single Br atom inserted into amorphous TiSi, in one cell, at the highest saddle of the easiest endless path, with nearby atoms Ti 2.42, Ti 2.52, Ti 2.55, Si 2.56, Ti 2.56, Si 2.77, Ti 2.77 Å away; r2SCAN (remark: a learned potential made the glass; no mode is imaginary here, as the unstable one also moves the host); ω_min of the three Br vibrational modes in the frozen-host approximation 161 cm-1; median of the three bromine vibration frequencies in the frozen-host approximation 202 cm-1; bromine vibrational wavenumber in the fixed host (highest of three modes) 226 cm-1